Computed values

Calculations on YRh4Ge6 (space group I-42m) with r²SCAN yield a modulus of elasticity in shear of 63 GPa and a Young's modulus of 166 GPa.

Calculations on monoclinic Pb7Ti12SnO32 (space group Cm) with HSE06+D3 yield a cell volume per atom of 13.4 Å³/atom.

Calculations on orthorhombic Cu2MgSiTeSe3(010) surface (space group Pmn2_1) with r²SCAN yield an E_surf of 0.19 J/m².

Calculations on the F_i defect in cubic CdZn3Se4 (space group P-43m) with r2SCAN, against HSE06's band edges yield a donor ionisation energy (EC − ED) of 1.85 eV, an acceptor level above the VBM of 0.24 eV and a trap depth of the deepest defect level, relative to the nearest band edge of 0.24 eV.